Simulation summary

LiBiSe₂ (P3m1) by r²SCAN+rVV10 -> calculated bandgap 1.60 eV
TiWO5 (P-1) by r²SCAN+rVV10 -> theoretical density 5.74 g cm⁻³, E_hull (compound itself excluded from the hull) 51 meV/atom, cohesive energy per atom 6.67 eV per atom
GaMo₃N₅ (Cm) by r2SCAN -> E_hull (compound itself excluded from the hull) 81 meV/atom, DOS at the Fermi level 0.09 per eV per atom
Sr3CoTaO7 (I4mm) by r²SCAN+U -> mean atomic volume 13.6 Å³ per atom
SiBOF₅ (P2₁/m) by G0W0@r²SCAN -> calculated spin-orbit-corrected G0W0 minimum direct gap 12.72 eV, calculated difference between the direct and fundamental band gaps (G0W0+SOC) 0.07 eV
CuI (P2₁/m) by r²SCAN+rVV10 -> theoretical density 6.01 g cm⁻³, cohesive energy per atom 2.96 eV per atom [observed: CuI (F-43m): cohesive energy = 125 kcal/mol, or 2.71 eV per atom (thermochemical cycle); CuI (marshite, γ, sphalerite type, F-43m): density = 5.68 g/cm³]
AuInSe₂ (111) (P4₂/m) by r2SCAN -> surface energy per unit area 0.29 J/m2
BiNi₂MoO₄NF₂ (010) (Cm) by r²SCAN+rVV10 -> ionization potential (IP) 6.86 eV
Ti₂CrSn₄ (C2/m) by r2SCAN -> E_f -0.13 eV per atom
Al₂NbO₅ (P1̄) by r2SCAN -> E_f -2.99 eV per atom
KBaZnInO₄ (I4̄) by r²SCANh -> mean atomic volume 16.5 Å³ per atom
Fe₄Be₃Si (I4/mcm) by PBEsol -> magnetic moment per atom 0.67 μB/atom
La₂Cu₂O₅ (P2/c) by r²SCAN+U -> highest magnetic moment on any atom 0.61 μB, saturation magnetisation μ_0M_s 0.00 T, magnetic energy difference ΔE = E_other − E_FM (lowest-energy other order) -120 meV per magnetic atom
YMg3AsP2 (P63mc) by r²SCAN+rVV10 -> E_f -1.06 eV per atom
PdAgGa₂ (Amm2) by r2SCAN -> theoretical density 9.01 g cm⁻³, E_hull (compound itself excluded from the hull) 35 meV/atom, cohesive energy per atom 3.47 eV per atom, DOS at the Fermi level 0.22 per eV per atom
ZrTa₂C₂ (R3̄m), without spin polarization by r2SCAN -> theoretical density 11.73 g cm⁻³, cohesive energy per atom 8.20 eV per atom, DOS at the Fermi level 0.187 per eV per atom